{"compound": "dissociative ionization of gas-phase TaO(NH₂) by electron impact to give Ta(NH₂)⁺ + O + 2e⁻", "method": "r2SCAN-D4//ωB97X-D3(BJ)", "remark": "not checked against measurements; a ground state's spin is unsure", "thermochemical threshold at 0 K [eV]": 14.93}
{"compound": "gas-phase dissociative electron attachment e⁻ + WOCl4(OMe2) → WOCl4⁻ + Me2O", "method": "B2GP-PLYP-D3(BJ)//ωB97X-D3(BJ)", "remark": "not checked against measurements", "thermochemical threshold at 0 K [eV]": -2.70}
{"compound": "dissociative electron attachment to gas-phase YCl₃(AsH₃) yielding YCl₂(AsH₃)⁻ + Cl", "method": "r2SCAN-D4//ωB97X-D3(BJ)", "remark": "not checked against measurements; a ground state's spin is unsure", "thermochemical threshold at 0 K [eV]": 4.72}
{"compound": "polar dissociation of an isolated PH₂(NH₂) molecule to PH₂⁺ and NH₂⁻ by electron impact", "method": "B2GP-PLYP-D3(BJ)//ωB97X-D3(BJ)", "remark": "not checked against measurements", "thermochemical threshold at 0 K [eV]": 12.28}